Na2AgAuTe2 (P-6m2) / PBEsol / atomic volume 25.9 Å3/atom